Simulation summary

compound & space group & system & method & remark & result \\
\hline
Sc₂TaNbRu₄Si₄ & Pm & - & SCAN & - & electronic DOS in a window of about ±0.4 eV centered on the Fermi energy 0.472 states/eV per atom \\
Li₄MoFe₃P₄ & Amm2 & -3% biaxial strain in the (100) plane, other dimensions held & LDA & - & electronic DOS in a window of about ±0.4 eV centered on the Fermi energy 0.600 states/eV per atom; spin polarization P close to the Fermi level -19.30 %; maximum spin magnetic moment on a single atom 0.823 Bohr magnetons \\
K₃W₄O₁₂ & Im3̄m & - & PBE & - & electronic DOS in a window of about ±0.4 eV centered on the Fermi energy 0.174 states/eV per atom \\
WTiS₄ & Imma & - & GFN1-xTB (tight binding) & - & electronic DOS in a window of about ±0.4 eV centered on the Fermi energy 0.999 states/eV per atom \\
TiMo₃Te₈ & P6̄m2 & - & vdW-DF-cx & - & electronic DOS in a window of about ±0.4 eV centered on the Fermi energy 0.289 states/eV per atom \\
Sr₃ZrRuO₇ & I4mm & - & r2SCAN & - & electronic DOS in a window of about ±0.4 eV centered on the Fermi energy 0.179 states/eV per atom; spin polarization P close to the Fermi level -84.69 %; maximum spin magnetic moment on a single atom 1.224 Bohr magnetons \\
HfSnZr₂O₆Te₂ & Fmm2 & - & PBE & doubtful & electronic DOS in a window of about ±0.4 eV centered on the Fermi energy 0.152 states/eV per atom \\
Ba₃Mo₂O₇ & I4/mmm & -3% biaxial strain in the (110) plane, other dimensions held & vdW-DF-cx & - & electronic DOS in a window of about ±0.4 eV centered on the Fermi energy 0.348 states/eV per atom; strain energy per atom 31.64 meV/atom; avg. in-plane stress (+ = tension) -12.65 GPa \\